crystal & space group & theory & G [GPa] & tensile modulus [GPa] \\
\hline
Ca2MnF6 & P-3m1 & r2SCAN+U & 40 & 106 \\